Calculated properties

compound, symmetry, case, theory, remark, result
gas-phase dissociation Cu(OH)(iPr-amd) → Cu(OH) + iPr-amd, -, "iPr-amd: N,N'-diisopropylacetamidinato", PBE0-D3(BJ)//ωB97X-D3(BJ), not checked against measurements, bond dissociation energy (BDE) at 0 K 2.90 eV
amorphous InGaZnO4 (cooled at 3 K/ps), -, "O atom (neighbours In at 2.03 Å (which has 5 O), In at 2.13 Å (5 O), In at 2.20 Å (6 O); 2.76 Å from the defect) at an O vacancy (charge +2; the missing O was bonded to 1 In and 1 Ga; nearest metals In at 2.3 Å, Zn at 2.9 Å, Ga at 3.1 Å, In at 3.2 Å and In at 3.3 Å)", LAK ΔSCF on r²SCAN geometries, "not checked against measurements; a learned potential made the glass; includes a lasting rearrangement of the glass; without the cell's charged background, about 0.2 eV higher per unit of positive charge", "O 1s chemical shift in binding energy, referenced to the average of all O sites in the defect-free film -0.13 eV"
zinc-blende GaAs, F-43m, "Be on Ga's site next to O on As's site, charge -1, spin 1/2, about Cs symmetry, nucleus: Ga with 3 As at 2.46 Å, with the most spin", HSE06, this charge is never the stable one; the isotropic part lacks core polarization, smallest-magnitude principal value of the ⁶⁹Ga hyperfine tensor 1761 MHz; ⁶⁹Ga principal hyperfine coupling constant (second largest in magnitude) 1762 MHz; ⁶⁹Ga principal hyperfine coupling constant (largest in magnitude) 1998 MHz
monoclinic hafnium(IV) oxide, P2₁/c, "silicon–copper complex (Si_Hf–Cuᵢ), charge -1, atom: Si with 3 O at 1.68 to 1.73 Å and 1 Cu at 2.16 Å, part of the defect", PBEsol ΔSCF on r²SCAN geometries, such values missed their lab check; the frozen core may make Si's shifts 10 to 20% too large, Si 2p XPS chemical shift vs. Si on the Hf site (q = 0) -2.55 eV
bare anatase TiO2(101), -, "Si atom (in F3Si; bonded to 3 F, and to O of the surface) of reacted SiF4 (split into F3Si (on O and Ti) and F (on Ti)), coverage 0.86 per nm²", r²SCAN ΔSCF on r²SCAN+rVV10 geometries, not checked against measurements; other products may be lower, Si 2p3/2 CLS relative to Si coordinated to 4 F in an isolated SiF₄ molecule -2.42 eV; initial-state contribution to the Si 2p3/2 core-level shift relative to Si bonded to 4 F in gas-phase SiF₄ -0.48 eV; final-state component ΔE_final of the Si 2p3/2 shift from Si bonded to 4 F in SiF₄ gas -1.94 eV
otherwise clean pseudomorphic Si₀.₅Ge₀.₅(001)-2×1 on Si (−2.0% in-plane strain), -, "reaction SnH2* → SnH* + H* (decomposition of an adsorbed fragment; the group's H moves to a surface Ge atom that is bonded to its site) bridging neighbouring atoms of two dimers in one row (Si and Si), lateral cell area of 2.36 nm²", r²SCAN+rVV10, "this method missed its lab check on barriers; a state with two lone dangling bonds may have a lower, spin-polarized form; one random arrangement of the alloy", activation barrier 0.55 eV; reverse activation energy 0.74 eV
4H-SiC, P63mc, "P on Si's site next to a vacancy of Si, on the hexagonal site of Si and the quasi-cubic site of Si, net spin 2 μB at charge -1 and 1 μB at charge -2", DD-r²SCAN, -, offset ΔQ of the potential energy curve minima for charge states -1 and -2 0.72 amu^½ Å; maximum ionic displacement between the -1 and -2 charge states 0.07 Å
reaction Al(CH3CH(CH2)CH3)2* → Al(CH3CH(CH2)CH3)* + CH3CH(CH2)CH3* on Al/Cu-terminated η2-CuAl(001) (axes b < c < a), -, -, harmonic transition-state theory on r²SCAN+rVV10//rev-vdW-DF2, the same calculation in rev-vdW-DF2 missed its lab check on barriers, "200 °C forward rate constant, log10(k/s⁻¹) 9.1; 300 °C forward rate constant, log10(k/s⁻¹) 9.7; 400 °C forward rate constant, log10(k/s⁻¹) 10.2; log10 of the reverse rate coefficient in s⁻¹ per surface site at 300 °C, for unit coverages of the reacting species 8.9"
a-Al₂O₃ with OH coverage of 7.2 nm⁻², -, "O atom (bonded to C and Hf, and to Al of the surface) of intact adsorbed Hf(OiPr)4, coverage = 0.45/nm2", r²SCAN ΔSCF on r²SCAN+rVV10 geometries, "its lab check passed, but had no case like this; one small patch, and a learned potential made the glass; the surface is metastable, as it has a lower form", "O 1s binding energy (referenced to the vacuum level of the adsorbate-free surface, calibrated to one measured line) 536.28 eV; O 1s core-level shift with respect to the substrate line 0.25 eV; initial-state part of BE(O 1s) − BE(substrate O 1s) 0.18 eV; final-state component of the O 1s CLS (referenced to the substrate line) 0.07 eV"
amorphous oxide with a metal composition of In:Ga:Zn = 10:1:1, -, "O atom (neighbours Ga at 1.85 Å (which has 4 O), In at 2.05 Å (4 O), In at 2.46 Å (6 O); 3.06 Å from the defect) at an O vacancy (charge +1; the missing O was bonded to 3 In; nearest metals In at 2.2 Å, In at 2.3 Å, In at 2.8 Å, Zn at 3.6 Å and In at 3.7 Å)", r²SCAN, not checked against measurements; a learned potential made the glass; it may ionize in a larger cell; this form is never the stable one in HSE06, oxygen-17 isotropic hyperfine coupling (HFC) -40.1 MHz; ¹⁷O hyperfine principal value (smallest in magnitude) -30.4 MHz; ¹⁷O hyperfine coupling A_yy (intermediate-magnitude principal value) -30.7 MHz; principal value of A(¹⁷O) with the largest magnitude -59.2 MHz
amorphous In-Ga-Zn oxide (In:Ga:Zn = 2:1:3), -, "O atom (neighbours Zn at 1.98 Å (which has 4 O), Zn at 1.98 Å (4 O), Zn at 2.09 Å (4 O), In at 2.10 Å (5 O); 2.54 Å from the defect) at an O vacancy (charge +2; the missing O was bonded to 1 In, 1 Ga and 2 Zn; nearest metals Zn at 2.1 Å, Zn at 2.3 Å, In at 2.4 Å, Ga at 2.4 Å and Zn at 3.3 Å)", HSE06 ΔSCF on r²SCAN geometries, "not checked against measurements; a learned potential made the glass; without the cell's charged background, about 0.2 eV higher per unit of positive charge", "O 1s chemical shift in binding energy, referenced to the average of all O sites in the defect-free film 0.34 eV"
amorphous ternary oxide containing indium and gallium in a mole ratio of 1 to 5, -, "O atom (neighbours Ga at 1.84 Å (which has 4 O), Ga at 1.96 Å (5 O), In at 2.12 Å (5 O)), sample 7, generated by quenching, no defect introduced", LAK ΔSCF on r²SCAN geometries, not checked against measurements; a learned potential made the glass, "O 1s chemical shift in binding energy, referenced to the average of all O sites in the defect-free film -0.25 eV"